First-principles data

Compound, Symmetry, Theory, Remark, Formation enthalpy [eV atom⁻¹]
Ti4TaRu, C2/m, r2SCAN-L, doubtful: it includes the strain energy of another functional's geometry, -0.24
tetragonal AuGaTe₂, "I4̄2d, tetragonal", DFT-r2SCAN, -, -0.27